DFT results

crystal & case & method & remark & desorption energy of the volatile etch product [eV] \\
\hline
fluorinated wurtzite ZnO(10-10) with 11.9 F/nm² & reaction Zn(py)2* + 2 F* → Zn vacancy + ZnF2(py)2(g) (py = pyridine) at a top Zn atom (originally bonded to 4 F and 1 O), 1.34 nm² slab cell & rev-vdW-DF2//r2SCAN+rVV10 & not checked against measurements; the surface is metastable, as it has a lower form & 2.76 \\